Si(CH3)3(ads) on Mo(110) by rev-vdW-DF2 (remark: this method missed its lab check) -> formation energy referenced to gas-phase CH4, SiH4 and H2 -0.51 eV
water molecule taken up intact or as two OH groups by amorphous InGaZnO4 formed by cooling at 270 kelvin per picosecond, at a site beside a void where it rests at charge 0 as two hydroxyls, with O bonded to Ga at 1.91 Å, In at 2.22 Å, Zn at 2.35 Å, and O bonded to Zn at 2.00 Å, Zn at 2.06 Å, In at 2.25 Å, Fermi level at the conduction band minimum, against water vapour by HSE06 (relaxed in HSE06) (remark: a learned potential made the glass; not checked against measurements, and a related check on crystals missed; without dispersion; one site in one model; includes a lasting rearrangement of the glass) -> formation energy in charge state 0 -1.36 eV